harmonic transition-state theory on optB88-vdW//rev-vdW-DF2 gives the reaction W(Cp)* + H* → W* + CpH* on W(110) (remark: the same calculation in rev-vdW-DF2 missed its lab check on barriers; the saddle is only one stage's, and another may be higher; DFT didn't follow the whole path) a common logarithm of the rate constant of the forward reaction in s⁻¹ per site, at 200 °C and unit coverages of -5.5, a common logarithm of the rate constant of the forward reaction in s⁻¹ per site, at 300 °C and unit coverages of -2.5, a common logarithm of the rate constant of the forward reaction in s⁻¹ per site, at 400 °C and unit coverages of -0.3 and a log₁₀(k_−1/s⁻¹), reverse step, per site with θ = 1 for each reacting adsorbate, T = 300 °C of 4.8.

PBE0-D3(BJ)//ωB97X-D3(BJ) predicts that Ga(SH)3 → Ga(SH)2 + SH (gas phase) (remark: not checked against measurements) has a bond dissociation energy at 0 K of 3.40 eV.

LAK on r²SCAN geometries gives an In atom (bonded to 6 O; 3.97 Å from the defect) at an O vacancy holding one H (charge -1; as H on metal; the missing O was bonded to 2 In and 2 Ga; nearest metals Ga at 2.1 Å, In at 2.4 Å, Ga at 2.4 Å, In at 2.8 Å and In at 3.2 Å) in amorphous InGaZnO4 quenched at 270 K/ps (remark: such values missed their lab check, which had only other elements; a learned potential made the glass; it may ionize in a larger cell; metals trap two of the electrons, and in HSE06 such forms are almost never as stable as charge +1; includes a lasting rearrangement of the glass) a ¹¹⁵In quadrupolar coupling constant C_Q of 185 MHz.

optB88-vdW//rev-vdW-DF2 gives Mo(CH2CHCH2)(CO)2* → Mo(CH2CHCH2)(CO)* + CO* on Mo(321) (remark: this method puts whole depositions too far uphill) a Δ_rE for separately adsorbed species of -0.02 eV.